First-principles data

## ZnSi (P21/m)
LDA results
density of states within about 0.2 eV of the Fermi level: 0.221 states/eV per atom